With optB88-vdW//rev-vdW-DF2, we obtain for adsorbed MoO2Br on Mo(111) (remark: the same calculation in rev-vdW-DF2 missed its lab check on binding energies) a harmonic Gibbs free energy of adsorption at 10 Pa and 200 °C of -5.38 eV, a harmonic Gibbs free energy of adsorption at 10 Pa and 300 °C of -5.07 eV and a harmonic Gibbs free energy of adsorption at 10 Pa and 400 °C of -4.77 eV.